Simulation summary

Ta2WSi6 in No. 21, (001) surface plane, d_slab = 13.0 Å by DFT-PBE (remark: doubtful: it includes the strain energy of another functional's geometry) → surface formation energy 2.27 J/m2
hexagonal ZnSe by PET-MAD-S 1.6 (machine-learned potential) → formation enthalpy -0.87 eV atom⁻¹ [experiment: ZnSe (F-43m): formation enthalpy = -163 kJ/mol (298 K)]
KO3Br in R3m, (11-20) surface, 15.1 Å film by DFT-HSE06 → ionisation energy 7.36 eV
ordered In0.5Ga0.5P0.5As0.5 in No. 156, Si(As) (next to 1 Ga and 3 In), sublattice concentration 1/8 by DFT-PBEsol → unit cell dimension a 4.044 angstrom, unit-cell parameter c 13.50 angstrom, avg. dopant–NN distance (4 neighbors) 2.492 angstrom, per-atom volume change ΔV/V_0 -0.571 %
coesite (SiO2) in C2/c, Ga substituting for Si (site 2 of 2), 1 in 8 by PBEsol+D3(BJ) → total magnetization of the cell 1 μ_B, largest on-site spin moment 0.224 μ_B
ZrSnSSe3 in No. 8, Ta(Zr) (site 2 of 2), sublattice concentration 1/6 by PBE+D3(BJ) → substitution energy E_sub 1.82 eV
Fe2Ni in No. 71, N(i)^{0}, supercell of 27 atoms, under iron-rich conditions by DFT-PBEsol → formation enthalpy -0.41 eV
ordered Ba0.5Sr0.5TiO3 in No. 38, F(O) (site 2 of 4), doped with 8.33% fluorine by DFT-r2SCAN → unit cell dimension a 3.951 angstrom, cell length b 8.018 angstrom, unit-cell parameter c 7.916 angstrom, avg. dopant–NN distance (2 neighbors) 2.123 angstrom, per-atom volume change ΔV/V_0 0.715 %
CuS2 in Pa-3, (001) surface, 5.7 Å film by r2SCAN+D3(BJ) → theoretical band gap 0.00 eV [experiment: bulk CuS2 (pyrite, Pa-3): band gap = 0 eV (a metal, no gap)]
NbRu2Al in No. 123, (110) surface plane, d_slab = 8.7 Å by DFT-PBE (remark: doubtful: it includes the strain energy of another functional's geometry) → surface formation energy 2.15 J/m2
ordered Al1.5Ga0.5O3 in No. 8 by DFT-r2SCAN (remark: doubtful: it includes the strain energy of another functional's geometry) → formation enthalpy -2.95 eV atom⁻¹
NbSi2C3 in No. 156, (11-20) surface plane, d_slab = 9.4 Å by DFT-PBEsol → work function φ 4.22 eV
TaW2HfSe8 in No. 187, P(Se) (site 2 of 4), doped with 4.17% phosphorus by PBE+D3(BJ) → unit cell dimension a 3.385 angstrom, unit-cell parameter c 25.41 angstrom, avg. dopant–NN distance (3 neighbors) 2.529 angstrom, per-atom volume change ΔV/V_0 -0.906 %
Na2ReI3Br3, free-standing 2D crystal by DFT-r2SCAN → conduction band minimum below the vacuum level 4.88 eV
ordered Mg2Si0.25Ge0.75 in No. 221 by PET-OMat-S (machine-learned potential) → modulus of rigidity (Hill average) 40.31 GPa, isotropic Young's modulus in the Voigt–Reuss–Hill (VRH) scheme 97.52 GPa, maximum phonon frequency at Γ (simulation cell) 314.7 1/cm, mixing enthalpy with respect to Fm-3m Mg2Si and Fm-3m Mg2Ge -0.47 meV per atom, Poisson's ratio ν_H in the Hill approximation 0.209, polycrystalline longitudinal sound velocity 6.266 km/s
ordered Hf0.25Zr0.75SeS in No. 5 by DFT-r2SCAN → mixing enthalpy with respect to C222 HfZr3S8 and C222 HfZr3Se8 18.23 meV per atom